Simulation summary

LiInNb3Cl9 [#2]
functional: r2SCAN
calculated Eg: 1.02 eV

K2ThI4Br2 [C2/m]
functional: r2SCAN+rVV10
atomic volume: 41.7 Å³/atom

Mg2CuZn2 [#36]
functional: r2SCAN
minimum copper–zinc bond distance d_min: 2.52 Å
minimum magnesium–copper bond distance d_min: 2.64 Å

Sc2CoGeSi [C2/m]
functional: r2SCAN
PDOS(EF) of scandium 3d orbitals per eV per atom of Sc: 0.77
PDOS(EF) of cobalt 3d orbitals per eV per atom of Co: 0.60
PDOS(EF) of germanium 4s orbitals per eV per atom of Ge: 0.013
PDOS(EF) of germanium 4p orbitals per eV per atom of Ge: 0.13
PDOS(EF) of silicon 3p orbitals per eV per atom of Si: 0.19

K5Br4F [#139]
functional: r2SCAN+rVV10
density-of-states mass of conduction electrons: 0.54 m₀
effective density of states for electrons at T = 300 K: 9.9e+18 per cm³
energy separation between the two lowest conduction bands: 0.79 eV
effective mass of a hole (m*h): 2.9 m₀
hole density-of-states effective mass: 4.6 m₀
VB effective density of states at 300 K: 2.5e+20 per cm³

PdPt15Zn4 [P4/mmm]
functional: r2SCAN
imaginary part of the dielectric constant due to interband transitions at 0.5 eV: 97
imaginary part of the dielectric constant due to interband transitions at 0.75 eV: 85
imaginary part of the dielectric constant due to interband transitions at 1 eV: 60
imaginary part of the dielectric constant due to interband transitions at 1.25 eV: 40
imaginary part of the dielectric constant due to interband transitions at 1.5 eV: 32
imaginary part of the dielectric constant due to interband transitions at 2 eV: 21

RbKMnS3 [#2]
functional: r2SCAN+rVV10
electron effective mass along a direction 6° from the reciprocal axis c*: 1.8 m₀
me* at 13° from a: 3.8 m₀
me* at 14° from the (010) plane normal: 7.0 m₀

Fe2CoPt9 [#123]
functional: r2SCAN
DOS at the Fermi level (SOC included): 0.81 per eV per atom
cohesive energy Ec including the spin-orbit interaction: 5.24 eV per atom

Er2Ni2Sn [#127]
functional: r2SCAN
real dielectric function ε1(633 nm): -2.3
absorptive part ε2 of the complex permittivity for 633 nm light: 19

ScTiSnC [#164]
functional: r2SCAN
real dielectric function ε1(633 nm): 1.5
absorptive part ε2 of the complex permittivity for 633 nm light: 18

HfPd8Sb2 [#71]
functional: r2SCAN
atomic volume: 16.9 Å³/atom

KPbNpCl6 [P-31c]
functional: r2SCAN+U
Np-projected spin moment magnitude from a calculation with spin-orbit coupling: 3.58 Bohr magnetons
total spin moment M_spin with spin–orbit coupling (SOC): 3.88 μB per formula unit